First-principles data

Formula, Space group, Case, Theory, Remark, Minimum anti-site pair energy [eV]
LiSrAs, P63/mmc, elements: metals, r²SCAN+rVV10, -, 1.77
La3Cu3Sb4, "I-43d, cubic", elements: metals, r²SCAN+rVV10, another defect is cheaper, 5.40